Calculated properties

Q: What does DFT (r2SCAN) give for SrMgSn(PO$_{4}$)$_{2}$ (No. 2)?
A: The V/N is 14.6 Å³/atom.

Q: What does r2SCAN+rVV10 give for Ca$_{2}$GeTe$_{4}$ (No. 62)?
A: The V/N is 35.7 Å³/atom.